Simulation summary

- clean RuAl(110) surface, ordered monolayer of the alkyne C6H10 (R-C≡CH → RCC* + ½ H2, R = butyl), areal density 3.19 nm⁻², 2-molecule supercell: optB88-vdW on rev-vdW-DF2 geometries (remark: not checked against measurements; r2SCAN+rVV10's magnetism here may be an artefact; noisy by about 0.05 eV) φ (uncoated substrate) 4.92 eV
- hexagonal La2O3 (P-3m1), Hf on La's site next to N on O's site, charge +1, spin 1/2, on the O site with 6 La at a mean 2.73 Å, about C1 symmetry, nucleus: La with 6 O at 2.36 to 2.71 Å and 1 N at 2.75 Å, 2.75 Å from the atom with the most spin: DD-PBE0 on HSE06 geometries (remark: this charge is never the stable one; the isotropic part lacks core polarization) isotropic hyperfine constant a_iso of ¹³⁹La -11.8 MHz, axial component T of the ¹³⁹La A-tensor (A∥ = a_iso + 2T) 1.74 MHz